Computed values

In impurity on the Si site at the interface between C54-phase TiSi2(010) and Si(001), sheet concentration of 1.35×10¹⁴ atoms/cm²
functional: r²SCAN
remark: the contact is strongly strained; an idealized interface; this method failed its lab check
site energy w.r.t. the main interface site (substitutional, bulk-like Si): 1.61 eV
relative energy (Si site in the 7th atomic layer of Si vs. main interface site): 1.40 eV
solute energy relative to the main interface site (Si site, third atomic layer on the Si side): 0.64 eV
substitutional impurity energy in the second atomic plane of silicon, referenced to the principal interface site: 0.16 eV
energy on the substitutional site in the first atomic layer of Si relative to the main interface site: 0.00 eV
ΔE(X_Si, bulk C54-TiSi2), referenced to the main interface site: 1.45 eV

PtSi(001)/Si(001) interface with Sb substituted for Si, sheet concentration of 0.84×10¹⁴ atoms/cm²
functional: r²SCAN
remark: an idealized interface; this method failed its lab check
site energy w.r.t. the main interface site (substitutional, bulk-like Si): 1.09 eV
relative energy (Si site in the 7th atomic layer of Si vs. main interface site): 0.85 eV
solute energy relative to the main interface site (Si site, third atomic layer on the Si side): 0.36 eV
energy on the substitutional site in the first atomic layer of Si relative to the main interface site: 0.00 eV
energy at the Si site in bulk PtSi relative to the main interface site: 1.74 eV